DFT results

With r²SCAN+rVV10, we obtain for Hg2SnS4 in I-4 a formation energy of -0.3 eV per atom.

Calculations on Cs4Cu21Au15 in P-3m1 with r²SCAN+rVV10 yield a formation energy of 0.0 eV per atom.

With r²SCAN, we obtain for RbTa₈C₄Se₈ in R3m, No. 160 a formation energy of -1.0 eV per atom.

With r²SCAN, we obtain for Mg₁₈Ti₆O₂₃ in Pmmm, No. 47 a formation energy of -2.8 eV per atom.

With r²SCAN, we obtain for ScPt5Ge in P4/mmm a formation energy of -0.7 eV per atom.

With r²SCAN, we obtain for low-temperature monoclinic bismuth phosphate a formation energy of -2.1 eV per atom. Experiment gives it a formation enthalpy of -1173 kJ/mol (monoclinic).

Calculations on BaSi₆ON₈ in Imm2, No. 44 with r²SCAN yield a formation energy of -1.5 eV per atom.

With r²SCAN, we obtain for Sc₂CoNi₂Si in Amm2, No. 38 a formation energy of -0.7 eV per atom.

With HSEsol, we obtain for Ba3PtO4 in Cmm2 a formation energy of -2.2 eV per atom.

With r²SCAN, we obtain for MnGeO₄ in P4/m, No. 83 a formation energy of -1.9 eV per atom.

With r²SCAN, we obtain for BeGaAlSiN₄ in I4̄, No. 82 a formation energy of -1.2 eV per atom.

Calculations on La₃InHf₅Se₃S₁₀ in C2/m, No. 12 with r²SCAN yield a formation energy of -1.9 eV per atom.

With r²SCAN, we obtain for Y3ThCu8 in Pmm2 a formation energy of -0.2 eV per atom.

With HSE06+D3, we obtain for B₁₅PN₁₆ in R3m, No. 160 a formation energy of -1.2 eV per atom.

Calculations on La₂SbN in P4/nmm, No. 129 with r²SCAN+rVV10 yield a formation energy of -1.6 eV per atom.

With r²SCAN+rVV10, we obtain for Y6ZrO12 in R-3 a formation energy of -3.6 eV per atom.